crystal	symmetry	theory	result
AgBaO2	#123	r2SCAN+rVV10, for the best-conducting or the mean polarisation	photon energy at which the interband ε2 reaches 1 for the best-conducting or the mean polarization 1.51 eV; lowest plasmon energy ħω_p (highest-conductivity or averaged polarization) 2.36 eV
BaGaSn	#156	r2SCAN+rVV10, for the best-conducting or the mean polarisation	photon energy at which the interband ε2 reaches 1 for the best-conducting or the mean polarization 0.45 eV; lowest plasmon energy ħω_p (highest-conductivity or averaged polarization) 10.79 eV
Y3SnC	Pm-3m	r2SCAN, for the best-conducting or the mean polarisation	photon energy at which the interband ε2 reaches 1 for the best-conducting or the mean polarization 0.61 eV; lowest plasmon energy ħω_p (highest-conductivity or averaged polarization) 10.20 eV
NaW2O2Br6	#71	r2SCAN, for the best-conducting or the mean polarisation	photon energy at which the interband ε2 reaches 1 for the best-conducting or the mean polarization 1.81 eV; lowest plasmon energy ħω_p (highest-conductivity or averaged polarization) 1.24 eV
CoSbSe	#31	r2SCAN+rVV10, for the best-conducting or the mean polarisation	photon energy at which the interband ε2 reaches 1 for the best-conducting or the mean polarization 0.68 eV
Zr3CdC	Pm-3m	r2SCAN, for the best-conducting or the mean polarisation	photon energy at which the interband ε2 reaches 1 for the best-conducting or the mean polarization 0.77 eV; lowest plasmon energy ħω_p (highest-conductivity or averaged polarization) 0.72 eV
LiYI3	#182	r2SCAN+rVV10, for the best-conducting or the mean polarisation	photon energy at which the interband ε2 reaches 1 for the best-conducting or the mean polarization 4.54 eV; lowest plasmon energy ħω_p (highest-conductivity or averaged polarization) 1.76 eV
GeNbS4	#6	r2SCAN, for the best-conducting or the mean polarisation	photon energy at which the interband ε2 reaches 1 for the best-conducting or the mean polarization 0.58 eV